Q: What does r2SCAN give for N_O in a-In2O3 (at an O site originally bonded to In at 2.15 Å, In at 2.17 Å, In at 2.20 Å, In at 2.33 Å) (remark: a learned potential made the glass; not checked against measurements, and a related check on crystals missed; one site in one model)?
A: The transition level (+1/-1) above Ev is 0.59 eV.

Task: estimate the HSE06 result for a missing Hf atom in monoclinic HfO2 (P2_1/c, No. 14) (net spin 1 μB at charge -1 and 0 μB at charge -2, in a metastable form at charge -1) (remark: one charge is never the lowest (negative U)).
Answer: double acceptor level (-1/-2) above Ev 2.04 eV and double acceptor level (-1/-2) below Ec 3.68 eV

Q: What does r²SCAN+rVV10 give for Mn_Zr in free-standing monolayer 1T-ZrSe2 (remark: such values missed their lab check)?
A: The acceptor level (0/-1) above Ev is 0.51 eV, the acceptor level (0/-1) below Ec is 0.33 eV, the defect level ε(0/-1) with respect to the vacuum level is -5.48 eV, the double acceptor level (-1/-2) above Ev is 0.96 eV, the double acceptor level (-1/-2) below Ec is -0.12 eV and the defect level ε(-1/-2) with respect to the vacuum level is -5.03 eV.

Q: What does r2SCAN give for a vacancy of O next to a vacancy of Zn in InGaZnO4 (P2/m) (with its cations ordered, on the O site with 2 Ga + 2 Zn neighbours at a mean 1.99 Å, net spin 0 μB at charge +2 and 1 μB at charge +1, in a metastable form at charge +1) (remark: one charge is never the lowest (negative U); one charge would lose its carrier to a band; this method missed its lab check)?
A: The double donor level (+2/+1) above Ev is 1.89 eV and the double donor level (+2/+1) below Ec is -0.10 eV.

Q: What does HSE06 give for an adatom of S on free-standing monolayer MoS2 (2H) under 2% biaxial compression (remark: such values missed their lab check)?
A: The acceptor level (0/-1) above Ev is 2.62 eV, the acceptor level (0/-1) below Ec is -0.12 eV and the defect level ε(0/-1) with respect to the vacuum level is -3.66 eV.

Task: estimate the dielectric-dependent range-separated hybrid r²SCAN result for substitutional defect (NH)_Te in an unsupported 2H-MoTe2 monolayer (remark: the defect holds the carrier little better than the perfect sheet does; a charge is only barely stable; such values missed their lab check).
Answer: acceptor level (0/-1) above Ev 1.76 eV, acceptor level (0/-1) below Ec 0.14 eV and defect level ε(0/-1) with respect to the vacuum level -3.63 eV

Task: estimate the dielectric-dependent range-separated hybrid r²SCAN result for OH on S's site in free-standing monolayer 1T-HfS2 (remark: a shallow level, mostly set by the cell's size; depends on the cell's size; such values missed their lab check).
Answer: donor level (+1/0) above Ev 2.40 eV, donor level (+1/0) below Ec 0.66 eV and defect level ε(+1/0) with respect to the vacuum level -5.10 eV

Q: What does DD-RSH-CAM give for As on O's site in α-quartz GeO2 (P3121) (remark: the host's gap may be too wide; this method missed its lab check)?
A: The acceptor level (0/-1) above Ev is 6.37 eV and the acceptor level (0/-1) below Ec is 2.29 eV.

Task: estimate the DD-RSH-CAM result for interstitial Ti in zinc-blende SiC (remark: a lower state may be missing; less sure for a partly filled d or f shell; this method missed its lab check).
Answer: donor level (+1/0) above Ev 2.22 eV and donor level (+1/0) below Ec 0.22 eV

Q: What does DD-RSH-CAM give for Li on Mg's site in MgO (Fm-3m) (remark: a lower state may be missing; the host's gap may be too wide; this method missed its lab check)?
A: The acceptor level (0/-1) above Ev is 1.86 eV and the acceptor level (0/-1) below Ec is 6.66 eV.
Measurements on MgO (Fm-3m) find a defect level above the valence band of 0.69 eV (single crystal, for Li, acceptor, Li on Mg site, [Li]0 to [Li]- + hole, thermal activation energy of relaxation, thermally stimulated depolarization) and a defect level above the valence band of 0.69 eV (single crystal, for Li, acceptor, Li on Mg site, thermal activation energy, thermally stimulated depolarisation).

Task: estimate the G₀W₀@r²SCAN + r²SCAN relaxation energies result for an In substitutional on Dy in cubic Dy2O3 (on the 8a site with 6 O neighbours at a mean 2.28 Å) (remark: the host's gap may be too narrow; not converged with the cell's size; not checked against measurements; 4f levels left out).
Answer: transition level (0/-2) above Ev 4.96 eV

Task: estimate the HSE06 result for interstitial H in hexagonal La2O3 (in its lowest form at each charge) (remark: not checked against measurements).
Answer: transition level (+1/-1) above Ev 3.33 eV, dε(+1/-1)/dP, referenced to the VBM -8 meV/GPa and linear pressure coefficient of E_CBM − ε(+1/-1) 13 meV/GPa

Q: What does HSE06 give for Sn on S's site in free-standing monolayer 1T-SnS2 (remark: the same atoms are lower as another defect; such values missed their lab check)?
A: The double donor level (+2/+1) above Ev is 0.84 eV, the double donor level (+2/+1) below Ec is 1.69 eV, the defect level ε(+2/+1) with respect to the vacuum level is -6.61 eV, the donor level (+1/0) above Ev is 1.33 eV, the donor level (+1/0) below Ec is 1.19 eV and the defect level ε(+1/0) with respect to the vacuum level is -6.11 eV.

Task: estimate the r²SCAN with HSE06 band edges result for interstitial As in GaP (remark: a lower state may be missing; the guest may have taken a host atom's site).
Answer: donor level (+1/0) above Ev 0.90 eV and donor level (+1/0) below Ec 1.36 eV

Task: estimate the HSE06 result for interstitial Ru in tungstenite (WS2) (P6_3/mmc, No. 194) (remark: a lower state may be missing; less sure for a partly filled d or f shell; a charge may not be stable; this method missed its lab check).
Answer: double donor level (+2/+1) above Ev 0.29 eV, double donor level (+2/+1) below Ec 1.30 eV, donor level (+1/0) above Ev 0.49 eV, donor level (+1/0) below Ec 1.10 eV, double acceptor level (-1/-2) above Ev 1.37 eV and double acceptor level (-1/-2) below Ec 0.22 eV

Task: estimate the r2SCAN result for a complex of a Si substitutional on Y and interstitial H in cubic Y2O3 (in its lowest form at each charge) (remark: its two charges lie on unlike sites or axes; not checked against measurements).
Answer: transition level (+2/0) above Ev 2.79 eV, dε(+2/0)/dP, referenced to the VBM 32 meV/GPa and linear pressure coefficient of E_CBM − ε(+2/0) -5 meV/GPa

Task: estimate the PBEsol on r²SCAN geometries result for interstitial Al in amorphous Na2Si2O5 (mean over cells' lowest sites) (remark: not checked against measurements; a learned potential made the glass; charge or spin leaves the guest in some cells; inside a band).
Answer: donor level (+1/0) above Ev 3.71 eV

Task: estimate the r2SCAN result for an Os substitutional on Ga in GaN (net spin 0 μB at charge +1 and 1 μB at charge 0) (remark: one charge would lose its carrier to a band; this method missed its lab check).
Answer: donor level (+1/0) above Ev 2.37 eV and donor level (+1/0) below Ec -0.01 eV

Q: What does HSE06 give for a Ge substitutional on N in β-Si3N4 (on the N site with 3 Si neighbours at a mean 1.73 Å, net spin 0 μB at charge +3 and 1 μB at charge +2, in a metastable form at charge +3) (remark: one charge is never the lowest (negative U))?
A: The triple donor level (+3/+2) above Ev is 0.24 eV and the triple donor level (+3/+2) below Ec is 5.53 eV.

Task: estimate the DD-r²SCAN result for substitutional Fe in Ge (net spin 5 μB at charge -1 and 4 μB at charge -2).
Answer: double acceptor level (-1/-2) above Ev 0.61 eV and double acceptor level (-1/-2) below Ec 0.09 eV
Measurements on Ge (Fd-3m) find a defect level above the valence band of 0.34 eV (for Fe, double acceptor, first ionisation level) and a defect level below the conduction band of 0.27 eV (for Fe, second acceptor level of double acceptor).

Q: What does DD-RSH-CAM give for interstitial Ti in YAG (Y3Al5O12) (Ia-3d) (remark: a lower state may be missing; less sure for a partly filled d or f shell; a charge may not be stable; the carriers may be the host's own; the host's gap may be too wide; this method missed its lab check)?
A: The acceptor level (0/-1) above Ev is 7.43 eV, the acceptor level (0/-1) below Ec is 0.66 eV, the double acceptor level (-1/-2) above Ev is 7.49 eV and the double acceptor level (-1/-2) below Ec is 0.59 eV.

Task: estimate the r²SCAN with HSE06 band edges result for a Ge substitutional on Be in wurtzite BeO (P6_3mc, No. 186) (remark: the host's gap may be too narrow).
Answer: acceptor level (0/-1) above Ev 7.47 eV, acceptor level (0/-1) below Ec 2.09 eV, double acceptor level (-1/-2) above Ev 7.86 eV and double acceptor level (-1/-2) below Ec 1.70 eV

Q: What does r2SCAN give for a vacancy of B in cubic BAs (F-43m) (net spin 3 μB at charge 0 and 2 μB at charge -1) (remark: the spin is unsure; this method missed its lab check)?
A: The acceptor level (0/-1) above Ev is 0.43 eV and the acceptor level (0/-1) below Ec is 0.95 eV.

Q: What does DD-RSH-CAM give for interstitial Ru in InN (remark: an unsure finite-size correction; a lower state may be missing; less sure for a partly filled d or f shell; this method missed its lab check)?
A: The triple donor level (+3/+2) above Ev is 0.41 eV and the triple donor level (+3/+2) below Ec is 0.27 eV.